Computed values

Ga$_{3}$B$_{3}$As$_{5}$N (space group #157); PBEsol (remark: doubtful); mean electronic relative permittivity: 11.22; long-wavelength refractive index (mean over directions): 3.350
cubic double perovskite TaAlSr$_{2}$O$_{6}$; PBE; mean electronic relative permittivity: 4.341
B2SbAs (space group P-4m2); PBE (remark: doubtful); mean electronic relative permittivity: 10.94; long-wavelength refractive index (mean over directions): 3.308
SnGe3O8 (space group C2); r2SCAN; mean electronic relative permittivity: 2.926; long-wavelength refractive index (mean over directions): 1.711
Si$_{5}$GeC$_{6}$ (space group #157); PBEsol; mean electronic relative permittivity: 7.289; long-wavelength refractive index (mean over directions): 2.700; birefringence (extraordinary less ordinary index): 0.064
SiSe$_{2}$ (space group #72); PBE+D3(BJ); mean electronic relative permittivity: 5.577; long-wavelength refractive index (mean over directions): 2.362
Zn$_{3}$CdS$_{3}$Se (space group #160); PBEsol; mean electronic relative permittivity: 6.505; long-wavelength refractive index (mean over directions): 2.550
NaNbO3 (space group R3c); PBEsol; mean electronic relative permittivity: 5.417; long-wavelength refractive index (mean over directions): 2.328; birefringence (extraordinary less ordinary index): -0.066
CsCl-type CsBr (space group #221); PBE; mean electronic relative permittivity: 2.926; long-wavelength refractive index (mean over directions): 1.711; birefringence (extraordinary less ordinary index): 0.000; vs measured: electronic permittivity 2.78, refractive index 1.663 (cubic, single crystal, at 10000 nm, 298 K)
Zn$_{4}$TeSe$_{2}$S (space group #111); PBEsol (remark: doubtful); mean electronic relative permittivity: 7.675; long-wavelength refractive index (mean over directions): 2.770
MgSrSe$_{2}$ (space group #123); PBEsol (remark: doubtful); mean electronic relative permittivity: 6.822; long-wavelength refractive index (mean over directions): 2.612
Al2PAs (space group R3m); AM05; mean electronic relative permittivity: 8.786; long-wavelength refractive index (mean over directions): 2.964; birefringence (extraordinary less ordinary index): -0.002
ZnMgSSe (space group #8); PBE; mean electronic relative permittivity: 5.389; long-wavelength refractive index (mean over directions): 2.321
MoZrNa$_{2}$O$_{6}$ (space group #146); PBE; mean electronic relative permittivity: 5.590; long-wavelength refractive index (mean over directions): 2.364; birefringence (extraordinary less ordinary index): -0.038
half-Heusler CoTiAs; PBE (remark: doubtful); mean electronic relative permittivity: 19.47; long-wavelength refractive index (mean over directions): 4.413
CdHfO3 (space group R3c); PBEsol; mean electronic relative permittivity: 4.999; long-wavelength refractive index (mean over directions): 2.236; birefringence (extraordinary less ordinary index): -0.061